First-principles data

N3 Ti5 V1 (Cmmm), Fe on the vanadium site, 1 in 4 / HSE12 / largest on-site spin moment 3.374 μB
F6 Fr1 Os1 (R-3), (11-20)-oriented surface, 12.1 Å film / hybrid DFT (HSE06) / largest on-site spin moment 1.741 μB
K1 S2 Tb1 (R-3m), (11-20)-oriented surface, 8.0 Å film / hybrid DFT (HSE06) / largest on-site spin moment 5.910 μB
K2AgVSe4 (Fddd), (100) surface, 5.9 Å film / HISS / largest on-site spin moment 2.088 μB